DFT results

wurtzite gallium nitride (P6_3mc, no. 186), point defect Ge_N, total spin moment of 1 μB in the 0 charge state and 0 μB in the -1 charge state
functional: DD-r2SCAN + one-dimensional multiphonon theory with HSE06 coupling
remark: other routes probably dominate; such values missed their lab check badly, and real capture can be far faster
direct multiphonon electron capture cross-section at 300 K, charge state 0: 3.5e-23 cm²

monoclinic hafnium oxide, point defect Br_O, O sublattice position coordinated by 3 Hf atoms, mean separation 2.08 Å, total spin magnetization 1 μB (charge state 0), 0 μB (charge state -1)
functional: HISS + one-dimensional multiphonon theory with HSE06 coupling
remark: near or past the s-wave limit, so it only shows fast capture; such values missed their lab check badly, and real capture can be far faster
direct multiphonon electron capture cross-section at 300 K, charge state 0: 9e-15 cm²

4H-silicon carbide, point defect S_Si, at a cubic (k) Si lattice site, total spin moment 1 μB in the -1 charge state and 0 μB in the -2 charge state
functional: HISS + one-dimensional multiphonon theory with HSE06 coupling
remark: such values missed their lab check badly, and real capture can be far faster
direct multiphonon electron capture cross-section at 300 K, charge state -1: 3.6e-17 cm²

beta-silicon nitride, V_N–V_Si center, N sublattice position coordinated by 3 Si atoms, mean separation 1.73 Å, total spin magnetization 3 μB (charge state +2), 2 μB (charge state +1)
functional: r2SCAN + one-dimensional multiphonon theory with HSE06 coupling
remark: the same atoms are lower as another defect; the spin is unsure; one charge would lose its carrier to a band; such values missed their lab check badly, and real capture can be far faster
direct multiphonon hole capture cross-section at 300 K, charge state +1: 1e-23 cm²

α-quartz SiO2 (P3221), S on O's site next to a vacancy of O, net spin 1 μB at charge +1 and 0 μB at charge 0, in a metastable form at charge +1
functional: r2SCAN + one-dimensional multiphonon theory with HSE06 coupling
remark: one charge is never the lowest (negative U); depends on where the coupling is taken; such values missed their lab check badly, and real capture can be far faster
direct multiphonon hole capture cross-section at 300 K, charge state 0: 6.7e-15 cm²

monoclinic InGaZnO4 (IGZO) (P2/m, no. 10), Zn_Ga–V_O center, no cation disorder, O site with first shell of 2 Ga + 2 Zn at mean distance 1.99 Å, net spin moment 1 μB in charge state 0 and 0 μB in charge state -1
functional: r2SCAN + one-dimensional multiphonon theory with HSE06 coupling
remark: one charge is never the lowest (negative U); one charge would lose its carrier to a band; such values missed their lab check badly, and real capture can be far faster
direct multiphonon electron capture cross-section at 300 K, charge state 0: 2.6e-18 cm²

diamond cubic Si (Fd-3m), S on Si's site next to interstitial C, net spin 1 μB at charge +1 and 0 μB at charge 0
functional: HSE06 + one-dimensional multiphonon theory
remark: the same atoms are lower as another defect; from an extrapolated curve; such values missed their lab check badly, and real capture can be far faster
direct multiphonon hole capture cross-section at 300 K, charge state 0: 1.7e-14 cm²
direct multiphonon hole capture cross-section at 150 K, charge state 0: 2.3e-14 cm²
direct multiphonon hole capture cross-section at 450 K, charge state 0: 1.3e-14 cm²
hole trapping coefficient at 300 K via direct multiphonon emission, trap charge state 0 prior to capture: 2.6e-07 cm³/s
activation energy of the hole capture cross section near 300 K for charge state 0: -0.01 eV